Simulation summary

When monoclinic Ni3IrSi4 [Pm, no. 6] is calculated with DFT-PBEsol, the mean density of states in a window of roughly ±0.2 eV centred on EF is 0.271 states/eV per atom.